DFT results

r2SCAN ΔSCF on r2SCAN+rVV10 geometries predicts that a surface Hf atom (bonded to 6 O; 0.8 Å below the adsorbate-free surface's top heavy atom) beside intact adsorbed SiH4 on bare m-HfO2(001) surface (coverage 0.95 × 10¹⁴ cm⁻²) (remark: its lab check passed, but had no case like this; the surface is metastable, as it has a lower form; at best metastable, as a reacted form is lower; a bond of the surface opens; less sure for a transition metal in a compound) has a Hf 4f7/2 chemical shift referenced to the substrate's own Hf 4f7/2 line of 0.12 eV, an initial-state contribution to the substrate-referenced hafnium 4f7/2 binding-energy shift of -0.04 eV and a Hf 4f7/2 XPS shift due to final-state effects, measured from the substrate's own peak of 0.16 eV.